DFT results

DFT (r2SCAN) run on CuIn in P213 finished: V/N = 17.2 Å³ per atom
r2SCAN, for the best-conducting or the mean polarisation run on MgPtSn in R-3m finished: energy of the lowest-lying plasmon mode for the most conducting or the mean polarization = 14.79 eV
Boltzmann equation in r2SCAN+rVV10 run on Cs2SrHgSb2 in Pmc21, temperature: 300 finished: orientation-averaged phonon thermal conductivity at room temperature from r²SCAN Boltzmann transport calculations = 0.49 W/mK, lowest principal lattice thermal conductivity at room temperature from the phonon Boltzmann equation with r2SCAN force constants = 0.33 W/mK, max/min LTC anisotropy at room temperature (DFT-r2SCAN + BTE) = 1.99
r2SCAN+rVV10, from the optical spectrum run on In3Te in Pm-3m finished: plasma frequency of the conduction electrons = 5.48 eV
DFT (r2SCAN) run on BeHfF6 in P1 finished: optical permittivity ε_opt = 2.27, minimum optical vibrational frequency = 102 cm-1, highest Γ-point phonon frequency including LO–TO splitting = 931 cm-1, total hyperbolic bandwidth = 513 cm-1, wavenumber of the lowest infrared-active vibration = 164 cm-1
r2SCAN with spin-orbit coupling run on ThCuSbO in P4/nmm finished: E_inv (r2SCAN, negative for inverted bands) = -0.29 eV
DFT (PBEsol) run on alpha-ThSi2-type LaSi2 in I41/amd finished: bulk resistivity at room temperature = 20.6 micro-ohm cm [measured: resistivity = 236 μΩ cm (tetragonal)]
DFT (r2SCAN) run on Mg2NCl in I-42d finished: magnetization M = 0.00 μB per atom